Computed values

| Compound | Case | Method | Remark | Average anion displacement relative to the cations [Å] | Z* of an anion averaged over its travel [e] |
|---|---|---|---|---|---|
| Hf₀.₅Zr₀.₅O₂ (Pca2₁) | (101) film, 0% biaxial strain, Hf₁₆Zr₁₆O₆₄ SQS cell, homogeneous polarization switching with polar and spacer layers interchanged | r2SCAN+rVV10 | - | 0.575 | -1.96 |
| polar Pca2₁ phase of HfO₂ with 3.12 cat.% Al and 3.12 cat.% P | zero external stress, single Hf₃₀AlPO₆₄ SQS cell, concerted ferroelectric switching via tetragonal geometry | r2SCAN+rVV10 | a more distorted form of the stress-free polar phase is lower; the tetragonal structure is distorted | 0.479 | -1.93 |
| polar orthorhombic (Pca21) HfO2 with Gd on 6.25% of the cation sites and compensating vacancies on 1.56% of the O sites | (111) film at -3% biaxial strain, one quasi-random Hf30Gd2O63 cell, uniform polarization reversal with the polar and spacer layers swapping roles | r2SCAN+rVV10 | - | 0.575 | -1.96 |
| GaN:As (wurtzite, 2.08% of anion sites substituted) | zero stress, Ga₄₈N₄₇As supercell, homogeneous polarization switching via the layered hexagonal phase | r2SCAN+rVV10 | - | 1.284 | -2.97 |
| polar orthorhombic HfO₂ (space group 29) with cation-site Sc at 6.25% and compensating O vacancies on 1.56% of the O sublattice | (001) epitaxial film, biaxial strain of +2%, alloy modelled by one Hf₃₀Sc₂O₆₃ SQS, spatially uniform switching by oxygen transit through the metal planes, via Pbcm | r2SCAN+rVV10 | - | 0.725 | -2.08 |